crystal; space group; functional; volume [Å³ per atom]
Ti-Mn-Tl-Cd compound Ti6Mn3TlCd2; Cmmm; HISS+SOC; 15.7